Simulation summary

* Pb$_{2}$Zn$_{2}$SeTe$_{3}$ (space group P-4m2): DFT (PBEsol) reflectivity at 589 nm 41.13 %, refractive index at 589 nm 3.943, extinction coefficient at 589 nm 1.535, refractive index at 193 nm 1.266, extinction coefficient at 193 nm 1.994
* Sn$_{3}$GeO$_{8}$ (space group C222): SG4 m$_{e}$* 0.23 mₑ
* Cs$_{2}$Eu$_{2}$PAs (space group P4mm): DFT (r2SCAN) photon energy at which the absorption coefficient reaches 10 μm⁻¹ 2.360 eV, reflectivity at 589 nm 23.11 %, refractive index at 589 nm 2.803, extinction coefficient at 589 nm 0.345, refractive index at 193 nm 1.168, extinction coefficient at 193 nm 1.044
* V$_{2}$Te (space group C2/m): DFT (PBEsol) heat of formation -0.2 eV per atom
* MnMoP$_{2}$ (space group P6$_{3}$/mmc): PBEsol+DMFT calculated band-gap energy 0.0 eV
* In$_{2}$AlBN$_{4}$ (space group P-6m2): DFT (r2SCAN) unit-cell edge length a 3.481 angstrom, unit cell dimension c 9.269 angstrom, theoretical density 5.522 g/cc, ⟨d$_{NN}$⟩ 2.010 angstrom
* LaNi$_{2}$Ga (space group P6$_{3}$/mmc): TM (remark: doubtful: it includes the strain energy of another functional's geometry) heat of formation -0.5 eV per atom
* Pd$_{6}$NiAu (space group P4/mmm), ferromagnetic (001) planes stacked antiferromagnetically: DFT (PBEsol) DOS within ~0.4 eV of E$_{F}$ 1.468 states/eV per atom, largest local magnetic moment (spin contribution) 0.830 μ_B, ΔE relative to the ferromagnetic (FM) start 10.60 meV per Ni atom
* Pd$_{4}$AuCuSn$_{4}$ (space group Pm): DFT (PBEsol) heat of formation -0.4 eV per atom
* LaZnAl$_{2}$Si (space group I4mm): vdW-DF-C09 DOS within ~0.2 eV of E$_{F}$ 0.485 states/eV per atom
* YPtMn (space group Pmma), fixed YNiMn cell: DFT (PBEsol) DOS within ~0.2 eV of E$_{F}$ 0.730 states/eV per atom
* Zr$_{3}$Ni$_{4}$ (space group I4/mmm): MACE-MPA-0 (machine-learned potential) C$_{44}$ 47.93 GPa, polycrystalline Poisson's ratio ν (Hill average) 0.312, longitudinal sound velocity v$_{l}$ (polycrystalline) 4.796 km s⁻¹, v$_{t}$ (polycrystal) 2.507 km s⁻¹, elastic-constant Debye temperature T$_{D}$ 332.2 K
* TiZrW2C4 (space group P2/m): PET-OMAD-S (machine-learned potential) G$_{VRH}$ 170.9 GPa, E$_{VRH}$ 428.5 GPa, polycrystalline Poisson's ratio ν (Hill average) 0.254, longitudinal sound velocity v$_{l}$ (polycrystalline) 6.926 km s⁻¹, v$_{t}$ (polycrystal) 3.979 km s⁻¹, elastic-constant Debye temperature T$_{D}$ 597.6 K
* PbHfSiO$_{5}$ (space group C2/c): M11 calculated minimum vertical band gap 10.20 eV
* cotunnite (PbCl$_{2}$): mTASK hole effective mass (harmonic mean over directions) 2.175 mₑ
* SnSiSSe$_{3}$ (space group P2$_{1}$/m): r2SCAN+D3(BJ) heat of formation -0.4 eV per atom